First-principles data

With r2SCAN+rVV10, averaged at 300 K, we obtain for InNaTe2 (I4/mcm) an average hole effective mass of 0.62 m0.
In experiments on TlCl (Pm-3m), the hole mass is 0.98 m_e (along perpendicular to [100], polaron mass, X point, perpendicular to 100, cyclotron resonance). With r2SCAN, averaged at 300 K, we obtain for B2 thallium(I) chloride an average hole effective mass of 0.502 m0.
With a calculation of effective masses (r2SCAN on HSE06+D3's structure, without spin-orbit coupling), we obtain for TaSe2Br2 (C2/m) an average hole effective mass of 1.53 m0, an electron DOS mass of 3.30 m0, an electron effective mass along the lightest direction (r2SCAN) of 0.21 m0, a m*_e along the heaviest axis of 6.19 m0, a splitting between the lowest and next conduction bands at the conduction band minimum of 1.52 eV and a density of states effective mass of holes m_dh of 2.89 m0.
Calculations on KCrO2 (potassium chromite) (R-3m) with r2SCAN+U+rVV10, averaged at 300 K yield an average hole effective mass of 4.96 m0.
Calculations on beta-tellurium monoiodide (C2/m) with r2SCAN+rVV10, averaged at 300 K yield an average hole effective mass of 1.29 m0.
With r2SCAN+rVV10, averaged at 300 K, we obtain for Sr2Pb (Pnma) an average hole effective mass of 0.26 m0.
Calculations on Th2Ac2O6Te (P4/nmm) with r2SCAN, averaged at 300 K yield an average hole effective mass of 0.66 m0.
Calculations on Ag3I2Cl (R3m) with r2SCAN+D4, averaged at 300 K yield an average hole effective mass of 1.48 m0.
Calculations on S2Br2 (disulfur dibromide) (Aea2) with r2SCAN+rVV10, averaged at 300 K yield an average hole effective mass of 1.35 m0.
With r2SCAN, averaged at 300 K, we obtain for brannerite cadmium metavanadate an average hole effective mass of 1.31 m0.
With r2SCAN+rVV10, averaged at 300 K, we obtain for InLiRb2I6 (Fm-3m) an average hole effective mass of 1.12 m0.
Calculations on SrNaP (P-62m) with r2SCAN, averaged at 300 K yield an average hole effective mass of 0.536 m0.
Calculations on Bi2Ba4O (I4mm) with r2SCAN+rVV10, averaged at 300 K yield an average hole effective mass of 0.32 m0.
Calculations on Pd2ICl3 (P1) with r2SCAN+rVV10, averaged at 300 K yield an average hole effective mass of 1.22 m0.
With r2SCAN+rVV10, averaged at 300 K, we obtain for CdAg2TeI2 (Imm2) an average hole effective mass of 0.81 m0.
Calculations on CuLi3Cl4 (I4/mmm) with r2SCAN+rVV10, averaged at 300 K yield an average hole effective mass of 0.97 m0.